compound & symmetry & case & functional & result \\
\hline
potassium magnesium nitride KMg$_{4}$N$_{3}$ & P4/mmm & - & r²SCAN & ρ 2.40 g/cc; energy relative to the most stable decomposition products 220 meV atom⁻¹; E$_{coh}$ 3.32 eV per atom \\
KLi(ClO$_{4}$)$_{2}$ & P$\bar{3}$ & compare: mixture & GGA-PBEsol & GGA-PBEsol bandgap E$_{g}$ 5.98 eV \\